Calculated properties

Task: estimate the PBEsol result for La2Ag4ZnIn3 (space group Amm2) (+2.25% shear strain between [100] and [010]).
Answer: lowest zone-center optical phonon frequency (negative if imaginary) 16.96 cm^-1

Task: estimate the LDA result for ordered ZnS0.25Se0.5Te0.25 (space group Pmm2).
Answer: lowest zone-center optical phonon frequency (negative if imaginary) 47.03 cm^-1

Task: estimate the HSEsol result for RuCu2Ti (space group F-43m).
Answer: lowest zone-center optical phonon frequency (negative if imaginary) 170.0 cm^-1

Q: What does PBEsol give for ScInN (space group R-3m)?
A: The lowest zone-center optical phonon frequency (negative if imaginary) is 32.02 cm^-1.

Task: estimate the r2SCAN result for Hf3TaO (space group Pm-3m) (+4.5% [110] uniaxial strain).
Answer: lowest zone-center optical phonon frequency (negative if imaginary) 94.04 cm^-1

Q: What does r2SCAN give for Hf2GaN (space group P63/mmc) (+0.5% [1-100] uniaxial strain)?
A: The lowest zone-center optical phonon frequency (negative if imaginary) is 58.47 cm^-1.

Q: What does HSE06 give for Ru2NiAl3 (space group P-3m1) (under 5 GPa)?
A: The lowest zone-center optical phonon frequency (negative if imaginary) is 212.2 cm^-1.

Q: What does HSE06 give for La2Ag3AuSi4 (space group C222) (under 4.5 GPa)?
A: The lowest zone-center optical phonon frequency (negative if imaginary) is 80.37 cm^-1.

Task: estimate the r2SCAN result for Ba6Bi3IBr2 (space group C2/m).
Answer: lowest zone-center optical phonon frequency (negative if imaginary) 38.05 cm^-1

Task: estimate the r2SCAN result for Cs2RbRhF6 (space group R-3) (strained +0.75% in shear between [11-20] and [0001]) (remark: doubtful: this method may have relaxed the cell to another structure than the given one).
Answer: lowest zone-center optical phonon frequency (negative if imaginary) 27.99 cm^-1 and direction-averaged optical dielectric constant 2.410

Q: What does HSE06 give for NiSn2 (space group R-3m) (using the AuSn2 cell parameters)?
A: The lowest zone-center optical phonon frequency (negative if imaginary) is 48.25 cm^-1.

Q: What does PET-OMat-S (machine-learned potential) give for SrMnCoP2 (space group I-4m2) (on the lattice of SrMnIrP2)?
A: The lowest zone-center optical phonon frequency (negative if imaginary) is 93.32 cm^-1.

Task: estimate the HSE06 result for YRhAuCu (space group Pmmm).
Answer: lowest zone-center optical phonon frequency (negative if imaginary) 98.47 cm^-1

Q: What does HSE06 give for CdSnZn2Te4 (space group I-4) (-1.5% [001] uniaxial strain)?
A: The lowest zone-center optical phonon frequency (negative if imaginary) is 32.44 cm^-1.

Q: What does PBEsol give for AgAlCl3Br (space group P1)?
A: The lowest zone-center optical phonon frequency (negative if imaginary) is 26.98 cm^-1, the direction-averaged optical dielectric constant is 2.961 and the directionally averaged long-wavelength refractive index is 1.721.

Q: What does r2SCAN+rVV10 give for Zr2HfNbSe8 (space group C2/m)?
A: The lowest zone-center optical phonon frequency (negative if imaginary) is 63.43 cm^-1.